First-principles data

Co2NI [P3m1] | DFT-PBE (remark: doubtful) | magnetic moment per atom: 0.1 Bohr magnetons per atom